Task: estimate the r2SCAN+D4 result for rhombohedral Bi2Se3 (#166).
Answer: single-crystal elastic constant C13 17.86 GPa, single-crystal elastic constant C33 33.00 GPa, single-crystal elastic constant C44 16.75 GPa and ν_VRH 0.245

Task: estimate the PBE+D3(BJ) result for GeSSe (#156).
Answer: single-crystal elastic constant C13 16.66 GPa, single-crystal elastic constant C33 35.18 GPa and single-crystal elastic constant C44 10.81 GPa

Task: estimate the PBEsol result for ZrTaC2 (#123).
Answer: single-crystal elastic constant C13 115.6 GPa, single-crystal elastic constant C33 644.6 GPa, single-crystal elastic constant C44 181.9 GPa, ν_VRH 0.210, longitudinal sound velocity v_l (polycrystalline) 7.345 km s⁻¹ and transverse sound velocity v_t of the polycrystalline aggregate 4.447 km s⁻¹

Task: estimate the PBE result for Ca6PBiCl6 (#123).
Answer: single-crystal elastic constant C13 11.89 GPa, single-crystal elastic constant C33 78.72 GPa, single-crystal elastic constant C44 17.08 GPa, ν_VRH 0.231, longitudinal sound velocity v_l (polycrystalline) 4.773 km s⁻¹ and transverse sound velocity v_t of the polycrystalline aggregate 2.825 km s⁻¹

Q: What does optB88-vdW give for Zn4TeSe3 (#160)?
A: The single-crystal elastic constant C13 is 38.71 GPa, the single-crystal elastic constant C33 is 99.69 GPa and the single-crystal elastic constant C44 is 17.44 GPa.

Q: What does PBE give for YLaAl2O6 (#164) (constrained to the YLuAl2O6 lattice)?
A: The single-crystal elastic constant C13 is 191.9 GPa, the single-crystal elastic constant C33 is 330.6 GPa, the single-crystal elastic constant C44 is 122.7 GPa, the ν_VRH is 0.357, the longitudinal sound velocity v_l (polycrystalline) is 7.691 km s⁻¹ and the transverse sound velocity v_t of the polycrystalline aggregate is 3.631 km s⁻¹.

Task: estimate the r2SCAN result for SiSn (#166).
Answer: single-crystal elastic constant C13 35.66 GPa, single-crystal elastic constant C33 128.9 GPa, single-crystal elastic constant C44 30.24 GPa, ν_VRH 0.285, Vickers hardness (empirical model) 4.250 GPa and longitudinal sound velocity v_l (polycrystalline) 4.564 km s⁻¹

Task: estimate the PBEsol result for PbBi2TiO6 (#146).
Answer: single-crystal elastic constant C13 63.74 GPa, single-crystal elastic constant C33 70.09 GPa, single-crystal elastic constant C44 23.10 GPa, ν_VRH 0.404, longitudinal sound velocity v_l (polycrystalline) 3.570 km s⁻¹ and transverse sound velocity v_t of the polycrystalline aggregate 1.431 km s⁻¹

Q: What does LDA give for TiS2 (P-3m1)?
A: The single-crystal elastic constant C13 is 19.15 GPa, the single-crystal elastic constant C33 is 78.50 GPa, the single-crystal elastic constant C44 is 27.60 GPa and the ν_VRH is 0.203.

Q: What does PBEsol give for YAlN2 (#123)?
A: The single-crystal elastic constant C13 is 101.7 GPa, the single-crystal elastic constant C33 is 364.2 GPa and the single-crystal elastic constant C44 is 147.3 GPa.

Task: estimate the PBE result for Al2SbAs (#160).
Answer: single-crystal elastic constant C13 28.69 GPa, single-crystal elastic constant C33 115.0 GPa and single-crystal elastic constant C44 29.36 GPa

Q: What does PBEsol+D3(BJ) give for InGaS2 (#160)?
A: The single-crystal elastic constant C13 is 18.62 GPa, the single-crystal elastic constant C33 is 55.93 GPa and the single-crystal elastic constant C44 is 18.88 GPa.

Q: What does PBE give for GeS (#160)?
A: The single-crystal elastic constant C13 is 23.35 GPa, the single-crystal elastic constant C33 is 35.21 GPa, the single-crystal elastic constant C44 is 36.44 GPa, the ν_VRH is 0.207, the longitudinal sound velocity v_l (polycrystalline) is 4.252 km s⁻¹ and the transverse sound velocity v_t of the polycrystalline aggregate is 2.584 km s⁻¹.

Q: What does PBE give for YScAlN3 (#156)?
A: The single-crystal elastic constant C13 is 86.90 GPa, the single-crystal elastic constant C33 is 410.7 GPa and the single-crystal elastic constant C44 is 113.0 GPa.

Q: What does PBE give for RuCoSi2 (#123)?
A: The single-crystal elastic constant C13 is 145.2 GPa, the single-crystal elastic constant C33 is 403.5 GPa, the single-crystal elastic constant C44 is 62.91 GPa, the ν_VRH is 0.349, the longitudinal sound velocity v_l (polycrystalline) is 6.589 km s⁻¹ and the transverse sound velocity v_t of the polycrystalline aggregate is 3.174 km s⁻¹.

Q: What does PBE+D3(BJ) give for In2SeS (#187)?
A: The single-crystal elastic constant C13 is 12.84 GPa, the single-crystal elastic constant C33 is 37.55 GPa, the single-crystal elastic constant C44 is 9.16 GPa and the ν_VRH is 0.275.